{"compound": "single Ge adatom on the Cu(110) surface", "method": "PBEsol", "remark": "not checked against measurements", "adsorption energy from the free atom (negative if bound) [eV]": -4.925}
{"compound": "single Au atom adsorbed on the Rh(111) surface at a biaxial tensile strain of 3%", "method": "r2SCAN+rVV10", "remark": "this method missed its lab check on metal adatoms; the slab's magnetism may be an artefact", "adsorption energy from the free atom (negative if bound) [eV]": -3.505}
{"compound": "single Au atom adsorbed on the W(110) surface at a biaxial tensile strain of 1.5%", "method": "PBEsol", "remark": "the same calculation in r2SCAN+rVV10 missed its lab check on metal adatoms", "adsorption energy from the free atom (negative if bound) [eV]": -4.195}
{"compound": "single Si adatom on the Ta(100) surface", "method": "PBEsol", "remark": "not checked against measurements", "adsorption energy from the free atom (negative if bound) [eV]": -7.037}